With DFT (PBEsol), we obtain for the CrB-type vanadium monoboride(0 0 1) surface (5.9-Å-thick slab) a DOS within ~0.2 eV of EF of 0.504 states/eV per atom.

With DFT (PBEsol), we obtain for SrLaSi4 (P2/c) (remark: doubtful: it includes the strain energy of another functional's geometry) an alloy formation enthalpy from the I41/amd parent compounds SrSi2 and LaSi2 of 2.929 meV atom⁻¹.

Measurements on ZnSnP2 (I-42d) find a formation enthalpy of -86.6 kJ/mol. With rev-vdW-DF2, we obtain for chalcopyrite ZnSnP2 (I-42d) (remark: doubtful: it includes the strain energy of another functional's geometry) a ΔHf of -0.19 eV/atom.

Calculations on a sheet of Bi1 Ge1 Sb1 Te4 (Pm) (layer count 1) with HSE06@PBE (remark: doubtful) yield an ionization energy of 5.37 eV.